First-principles data

compound, symmetry, system, experimental value, theory, result
Na2Co5Mo4O16Cl4, "P-1, #2", -, -, r²SCAN+U, K_0 67 GPa
Ru2AlSi, "P4/mmm, #123", 99Ru nuclear gamma resonance (NGR) spectrum, -, DFT (r2SCAN), chemical isomer shift of Ru relative to ruthenium metal -0.42 mm/s; eQV_zz(Ru) -0.16 mm/s; EFG V_zz (Ru) -2.10 ×10²¹ V/m²; ruthenium electric field gradient (EFG) asymmetry parameter 0.17
TiRhPdAl, "I-4m2, #119", -, -, DFT (r2SCAN), imaginary dielectric function ε_2 (interband only) at 3 eV 21; imaginary dielectric function ε_2 (interband only) at 5 eV 8.6
β-TeI, -, -, "band gap 0.78 eV (β, single crystal, thermal gap from conductivity, electrical conductivity vs temperature)", DFT (r2SCAN), r²SCAN energy gap without spin-orbit interaction 0.93 eV
RbMnPuSe3, "P2_1/m, #11", -, -, r²SCAN+rVV10, absolute value of the nuclear quadrupole coupling constant of manganese 19.3 MHz; position of the highest-frequency peak in the manganese NQR spectrum 5.36 MHz
KBPO4F, "Cc, #9", -, -, DFT (r2SCAN), stiffness matrix element C11 86.7 GPa; stiffness matrix element C12 32.8 GPa; stiffness matrix element C13 17.1 GPa; stiffness matrix element C22 130 GPa; stiffness matrix element C23 16.3 GPa; stiffness matrix element C33 52.0 GPa
LaRh3Cu2, P6/mmm, -, -, DFT (r2SCAN), number of electrons in occupied 3d states per Cu atom 9.6; mean energy of the filled copper 3d states measured from the Fermi level -3.10 eV
LiAl(IO3)4, "P-1, #2", -, -, r²SCAN+rVV10, mean atoms-in-molecules (AIM) basin volume for Li 3.0 Å^3; mean atoms-in-molecules (AIM) basin volume for Al 3.2 Å^3; mean atoms-in-molecules (AIM) basin volume for I 15.7 Å^3; mean atoms-in-molecules (AIM) basin volume for O 14.7 Å^3